First-principles data

r²SCAN run on Ti3Ta2NbMn3Ru3 (space group Cmm2) finished: volume = 14 Å³/atom